Simulation summary

monoclinic Li₂CaSnGeTe₄ in #8 by r2SCAN with spin-orbit coupling -> overall share of the conduction edge's spins on one axis in r2SCAN 82 %, valley splitting of the valence edge in r2SCAN 0.000 meV